Simulation summary

Q: What does HSE06 give for chalcopyrite MgSnP$_{2}$?
A: The formation energy is -0.39 eV per atom.

Q: What does PET-OMat-S (machine-learned potential) give for MgHg2Te3 (Imm2) (at 4 GPa)?
A: The lowest optical phonon at the zone centre (negative if imaginary) is 16.50 cm⁻¹.

Task: estimate the HSE06 result for KY2NbO6 (C2/m).
Answer: density 4.845 g/cm³, mean distance to the nearest neighbour 2.072 Å, lattice constant a 12.25 Å, lattice constant b 5.551 Å, lattice constant c 8.504 Å and β of the conventional cell 105.8 °

Task: estimate the HSE06 result for As1 B3 Ga1 Sb3 (Pmm2).
Answer: calculated band gap 0.91 eV